the Bethe-Salpeter equation for an X-ray absorption spectrum (on r²SCAN's bands) gives Ge2SeS [Pmc21] a cross-section at the first peak of the S K edge by the Bethe-Salpeter equation of 0.34 Mb.
r²SCAN with independent particles and HSE06's gap, at long wavelengths predicts that orthorhombic BaTiOF4 [Pbcm] (gap: HSE06, wavelength: 589, thickness: 500) has a long-wave refractive index by independent particles of 1.71 and a long-wave birefringence by independent particles of 0.107.